First-principles data

formula, space group, functional, softest optical mode frequency at q = 0 (negative if unstable) [cm⁻¹]
Au3Cu4In2, #12, DFT-PBEsol, 41.21
Ag3Zn8, #12, PET-OMat-S (machine-learned potential), 46.88
Pd3V2S8, #164, PET-OMat-S+D3(BJ) (machine-learned potential), 55.49
Ti4IrNiAl6, #44, MACE-MPA-0 (machine-learned potential), 75.65